Simulation summary

compound  space group  system  method  energy to exchange two nearby atoms [eV]
Co3Sn2  Pnma  Co–Sn exchange defect, charge: 0  r2SCAN meta-GGA  1.40
Pd5B2  C2/c  B and Pd on each other's sites, charge: 0  r2SCAN meta-GGA  5.69
μ-Nb6Fe7  R-3m  Fe–Nb exchange defect, charge: 0  r2SCAN meta-GGA  0.50
Y5Cu2Te  I4/mcm  Cu–Te exchange defect, charge: 0  r2SCAN meta-GGA  1.27